Calculated properties

Compound, Symmetry, Case, Method, Remark, Result
tungsten (W), "Im-3m, No. 229", "isolated 0.46 nm thick (111) slab, conduction along [1-21] at 300 K, 5 atomic planes thick", RPBE on rescaled r2SCAN geometries, not checked against measurements; very sensitive to the Fermi level, G_ball/W (ΔEF = +0.1 eV) 1.63 G₀/nm
HfN, Fm-3m, "free-standing 0.48 nm thick (110) film, 3 atomic layers, 300 K, current along [1-10]", RPBE on rescaled r2SCAN geometries, not checked against measurements, G_ball/W (ΔEF = -0.2 eV) 5.99 G₀/nm; G_ball/W (ΔEF = -0.1 eV) 6.30 G₀/nm; G_ball/W (ΔEF = +0.1 eV) 6.51 G₀/nm; G_ball/W (ΔEF = +0.2 eV) 5.75 G₀/nm
Al2Sc, "Fd-3m, No. 227", "isolated 1.96 nm thick (111) slab, 17 atomic planes, Al termination top and bottom, bulk-truncated d12(Al–Sc) = 1.64 Å, 300 K, I ∥ [1-21]", r²SCAN, not checked against measurements, G_ball/W (ΔEF = -0.2 eV) 13.2 G₀/nm; G_ball/W (ΔEF = -0.1 eV) 12.1 G₀/nm; G_ball/W (ΔEF = +0.1 eV) 8.97 G₀/nm; G_ball/W (ΔEF = +0.2 eV) 9.20 G₀/nm
tungsten carbide (WC), "P-6m2, No. 187", "isolated 0.71 nm thick (0001) slab, conduction along [1-100] at 300 K, ordered array of 6.8 hydrogen adatoms per nm² on the upper face of 5 atomic layers ending in tungsten on both sides", PBEsol on rescaled r2SCAN geometries, not checked against measurements, "width-normalized ballistic conductance 6.51 G₀/nm; Sharvin conductance per unit area 0.713 ×10¹⁵ S/m²; conductance per unit cross section relative to bulk in the ballistic limit 2.35; conductivity ratio σ/σ_bulk assuming equal, constant relaxation times 1.85; G_bal/G_bal,clean along the same crystal direction 1.14"
PtAl, "P213, No. 198", "isolated 1.22 nm thick (100) slab, 10 atomic layers, Al/Pt termination on both surfaces, each cut 0.92 Å above the next Al/Pt layer, ordered N adlayer on the top surface at 4.2 atoms/nm², T = 300 K, transport along the higher-conductance in-plane <100> direction", r²SCAN, not checked against measurements; the adsorbed layer is unstable against desorbing as molecules, G_ball/W (ΔEF = -0.2 eV) 3.66 G₀/nm; G_ball/W (ΔEF = -0.1 eV) 3.46 G₀/nm; G_ball/W (ΔEF = +0.1 eV) 4.52 G₀/nm; G_ball/W (ΔEF = +0.2 eV) 5.05 G₀/nm
Ru2Al3, "I4/mmm, No. 139", "isolated 2.14 nm thick (001) slab, 15 atomic planes, Al termination top and bottom, bulk-truncated d12(Al–Ru) = 1.26 Å, 300 K, I ∥ [110]", PBEsol on rescaled r2SCAN geometries, not checked against measurements, G_ball/W (ΔEF = -0.2 eV) 16.3 G₀/nm; G_ball/W (ΔEF = -0.1 eV) 14.8 G₀/nm; G_ball/W (ΔEF = +0.1 eV) 12.7 G₀/nm; G_ball/W (ΔEF = +0.2 eV) 11.8 G₀/nm
PdSi, Pnma, "free-standing 0.69 nm thick (010) film, 4 atomic layers, 300 K, current along [001]", PBEsol on rescaled r2SCAN geometries, not checked against measurements, "width-normalized ballistic conductance 3.40 G₀/nm; Sharvin conductance per unit area 0.384 ×10¹⁵ S/m²; conductance per unit cross section relative to bulk in the ballistic limit 0.828; conductivity ratio σ/σ_bulk assuming equal, constant relaxation times 0.572"
Ir, Fm-3m, "free-standing 3.11 nm thick (111) film, 14 atomic layers, with 7.8 F atoms/nm² adsorbed in an ordered layer on the top face, 300 K, current along [10-1]", PBEsol + non-self-consistent spin-orbit coupling on rescaled r2SCAN geometries, not checked against measurements, "width-normalized ballistic conductance 55.6 G₀/nm; Sharvin conductance per unit area 1.39 ×10¹⁵ S/m²; conductance per unit cross section relative to bulk in the ballistic limit 0.716; conductivity ratio σ/σ_bulk assuming equal, constant relaxation times 0.521; G_bal/G_bal,clean along the same crystal direction 0.821"
tantalum nitride (TaN), "Fm-3m, No. 225", "isolated 0.64 nm thick (111) slab, 5 atomic layers, Ta-terminated on both sides, T = 300 K, transport along [1-21]", r²SCAN, not checked against measurements, G_ball/W (ΔEF = -0.2 eV) 4.88 G₀/nm; G_ball/W (ΔEF = -0.1 eV) 5.07 G₀/nm; G_ball/W (ΔEF = +0.1 eV) 7.07 G₀/nm; G_ball/W (ΔEF = +0.2 eV) 7.55 G₀/nm
AuAl2, Fm-3m, "free-standing 0.8 nm thick (100) film, 5 atomic layers, both faces Al-terminated, 300 K, current along [011]", RPBE on rescaled r2SCAN geometries, not checked against measurements, "width-normalized ballistic conductance 10.1 G₀/nm; Sharvin conductance per unit area 0.964 ×10¹⁵ S/m²; conductance per unit cross section relative to bulk in the ballistic limit 1.38; conductivity ratio σ/σ_bulk assuming equal, constant relaxation times 1.00"
titanium disilicide (TiSi2), "Fddd, No. 70", "isolated 1.24 nm thick (010) slab, a < b < c, 18 atomic layers thick, both surfaces Si-terminated and cut 0.72 Å above the next Ti layer, ordered F adlayer of 4.9 atoms/nm² on the top surface, transport along [10-1] at 300 K", RPBE on rescaled r2SCAN geometries, not checked against measurements, G_ball/W (ΔEF = -0.2 eV) 6.19 G₀/nm; G_ball/W (ΔEF = -0.1 eV) 5.85 G₀/nm; G_ball/W (ΔEF = +0.1 eV) 5.03 G₀/nm; G_ball/W (ΔEF = +0.2 eV) 4.62 G₀/nm
nickel (Ni), "Fm-3m, No. 225", "isolated 1.4 nm thick (111) slab, conduction along [10-1] at 300 K, 7 atomic planes thick", r2SCAN on rescaled PBEsol geometries, not checked against measurements, G_ball/W (ΔEF = -0.2 eV) 26.0 G₀/nm; G_ball/W (ΔEF = -0.1 eV) 26.6 G₀/nm; G_ball/W (ΔEF = +0.1 eV) 27.8 G₀/nm; G_ball/W (ΔEF = +0.2 eV) 27.9 G₀/nm
platinum dialuminide (PtAl2), "Fm-3m, No. 225", "isolated 2.92 nm thick (110) slab, conduction along [001] at 300 K, 14 atomic planes thick", PBEsol on rescaled r2SCAN geometries, not checked against measurements, "width-normalized ballistic conductance 26.0 G₀/nm; Sharvin conductance per unit area 0.690 ×10¹⁵ S/m²; conductance per unit cross section relative to bulk in the ballistic limit 0.749; conductivity ratio σ/σ_bulk assuming equal, constant relaxation times 0.544"
platinum silicide (PtSi), "Pnma, No. 62", "isolated 1.45 nm thick (010) slab, conduction along [100] at 300 K, 8 atomic planes thick", r²SCAN, not checked against measurements, G_ball/W (ΔEF = -0.2 eV) 7.88 G₀/nm; G_ball/W (ΔEF = -0.1 eV) 7.75 G₀/nm; G_ball/W (ΔEF = +0.1 eV) 8.23 G₀/nm; G_ball/W (ΔEF = +0.2 eV) 7.27 G₀/nm
tantalum disilicide (TaSi2), "P6222, No. 180", "isolated 1.75 nm thick (0001) slab, conduction along [11-20] at 300 K, 8 atomic planes thick", r²SCAN, not checked against measurements, G_ball/W (ΔEF = -0.2 eV) 10.2 G₀/nm; G_ball/W (ΔEF = -0.1 eV) 11.1 G₀/nm; G_ball/W (ΔEF = +0.1 eV) 10.5 G₀/nm; G_ball/W (ΔEF = +0.2 eV) 10.5 G₀/nm
molybdenum disilicide (MoSi2), "I4/mmm, No. 139", "isolated 2.94 nm thick (110) slab, 13 atomic planes, ordered array of 5.6 O adatoms per nm² on the upper surface, at 300 K, current flow in the [1-10] direction", RPBE on rescaled r2SCAN geometries, not checked against measurements, G_ball/W (ΔEF = -0.2 eV) 6.37 G₀/nm; G_ball/W (ΔEF = -0.1 eV) 5.27 G₀/nm; G_ball/W (ΔEF = +0.1 eV) 8.57 G₀/nm; G_ball/W (ΔEF = +0.2 eV) 8.38 G₀/nm